normal Ge–Ge bond plus 2 extra H atoms near the interface of GeO₂ with Ge(001) (model 2), 0.0 angstroms inside the germanium from interface 1 by DFT-r2SCAN (remark: one site in one model; the defect moves or rebonds away from this site; not checked against measurements) -> ΔE_pass (molecular H₂ reference, E_F at Ge midgap, negative if exothermic) -0.19 eV
V_GaH_2 complex near the Al₂O₃/GaN(0001) interface, 3.4 Å inside GaN from interface 1, Al₂O₃/GaN on the (0001) Ga face by DFT-HSE06 (remark: one site in one model; the defect moves or rebonds away from this site; includes a wider rearrangement of the stack; not checked against measurements) -> passivation energy ΔE_pass w.r.t. molecular H₂ at E_F − E_VBM = E_g/2 in GaN (< 0 if exothermic) -4.54 eV
Sn on Ga's site with added H near the interface of amorphous Al2O3 on β-Ga2O3(-201), 7.0 Å into the β-Ga2O3 from interface 1 by DFT-HSE06 (remark: one site in one model; its depth differs with its charge; not checked against measurements) -> passivation reaction energy (negative if exothermic) exchanging atoms with H2 molecules (Fermi level at mid-gap of β-Ga2O3) -0.48 eV
P_C–H complex near the interface between SiO₂ and the polar faces of 4H-SiC, 3.8 Å from the SiO₂/4H-SiC(0001) Si-face interface (interface 1), on the 4H-SiC side by DFT-r2SCAN (remark: one site in one model; the passivant doesn't stay bonded at the defect; not checked against measurements) -> energy change on passivation with the atomic chemical potential set by H₂ molecules and the Fermi level at the center of the 4H-SiC bandgap (negative if energy is released) 1.87 eV
substitutional C on the O site plus added H near the a-SiO₂/a-InGaZnO₄ heterointerface (interface model 2), distance from interface 1 into the amorphous InGaZnO₄: 1.9 Å by HISS (remark: one site in one model; includes a wider rearrangement of the stack; an unsure charge correction; the passivant doesn't stay bonded at the defect; its depth differs with its charge; not checked against measurements) -> passivation energy with respect to molecular H₂ for E_F at midgap of amorphous InGaZnO₄ (exothermic < 0) -2.09 eV
a Si vacancy with added 3 H near the interface of SiO2 on Si0.75Ge0.25(001) strained to Si, 3.5 Å into the Si0.75Ge0.25 from interface 1 by HISS (remark: one site in one model; a nearby site is lower; a lower state of another sort isn't counted; includes a wider rearrangement of the stack; not checked against measurements) -> passivation energy ΔE_pass w.r.t. molecular H₂ at E_F − E_VBM = E_g/2 in Si₀.₇₅Ge₀.₂₅ (< 0 if exothermic) -2.74 eV
Ti on Al's site with added H near the interface of amorphous Al2O3 on amorphous InGaZnO4, 1.3 Å into the amorphous Al2O3 from interface 1 by HISS (remark: one site in one model; the passivant doesn't stay bonded at the defect; its depth differs with its charge; not checked against measurements) -> passivation energy with respect to molecular H₂ for E_F at midgap of amorphous InGaZnO₄ (exothermic < 0) -1.86 eV
C replacing O, plus added H, near the interface of an amorphous HfO₂ layer on amorphous InGa₃Zn₂O₈, distance from interface 1 into the amorphous InGa₃Zn₂O₈: 1.9 Å by DFT-r2SCAN (remark: one site in one model; includes a wider rearrangement of the stack; an unsure charge correction; the passivant doesn't stay bonded at the defect; not checked against measurements) -> passivation energy with respect to molecular H₂ for E_F at midgap of amorphous InGa₃Zn₂O₈ (exothermic < 0) -1.38 eV